r²SCAN ΔSCF gives a silicon–nitrogen defect pair (Si_{Zr}–N_{O}) in monoclinic ZrO2 [P21/c] (charge +3, on the O site with 3 Zr at 2.05 to 2.16 Å, atom: Zr with 6 O at 2.03 to 2.23 Å and 1 N at 2.57 Å, 2.2 Å from the defect) (remark: such values missed their lab check, which had only other elements) a core-level Zr 3d binding-energy shift (relative to the perfect crystal) of 0.58 eV, an initial-state part of the Zr 3d shift (relative to the perfect crystal) of 0.65 eV and a final-state (screening) part of the Zr 3d shift (relative to the perfect crystal) of -0.07 eV.

HSE06 ΔSCF on r²SCAN geometries gives a lithium–zirconium defect pair (Li_{i}–Zr_{Si}) in low quartz (SiO2) (charge +1, atom: Zr with 4 O at 1.91 to 1.99 Å, part of the defect) (remark: such values missed their lab check, which had only other elements) a core-level Zr 3d binding-energy shift (relative to Zr on Si's site at charge 0) of 1.31 eV.

PBEsol ΔSCF on HSE06 geometries gives a Zr atom (bonded to 6 O at 1.97 to 2.82 Å; 5.2 Å into the amorphous ZrO2 from the interface) in a stack of amorphous ZrO2/amorphous SiO2 heterostructure (remark: atoms' shifts narrowly missed their lab check; one small model of the interface) a core-level Zr 3d binding-energy shift (relative to the mean line inside the amorphous ZrO2) of -0.27 eV, an initial-state part of the Zr 3d shift (relative to the mean line inside the amorphous ZrO2) of -0.35 eV and a final-state (screening) part of the Zr 3d shift (relative to the mean line inside the amorphous ZrO2) of 0.08 eV.

PBEsol ΔSCF on HSE06 geometries gives a Zr atom (bonded to 6 O at 2.08 to 2.56 Å; 1.7 Å from the defect's centre; 6.3 Å into the orthorhombic Hf0.5Zr0.5O2 from the interface) at an O vacancy (charge -2; 5.7 Å into the orthorhombic Hf0.5Zr0.5O2 from the interface) in a stack of orthorhombic Hf0.5Zr0.5O2(100) on amorphous SiO2 (remark: atoms' shifts narrowly missed their lab check; one small model of the interface; the alloy is an ordered stand-in) a core-level Zr 3d binding-energy shift (relative to the mean line inside the orthorhombic Hf0.5Zr0.5O2 without the defect) of -2.00 eV, an initial-state part of the Zr 3d shift (relative to the mean line inside the orthorhombic Hf0.5Zr0.5O2 without the defect) of -1.02 eV and a final-state (screening) part of the Zr 3d shift (relative to the mean line inside the orthorhombic Hf0.5Zr0.5O2 without the defect) of -0.98 eV.

PBEsol ΔSCF on r²SCAN geometries predicts that interstitial H next to interstitial H in HfZrO4 [Pc] (polar orthorhombic phase, Hf and Zr in alternate (001) planes, charge -2, atom: Zr with 2 H at 1.91 to 1.96 Å and 7 O at 2.09 to 2.75 Å, 1.9 Å from the defect) (remark: such values missed their lab check, which had only other elements) has a core-level Zr 3d binding-energy shift (relative to the perfect crystal) of -0.72 eV.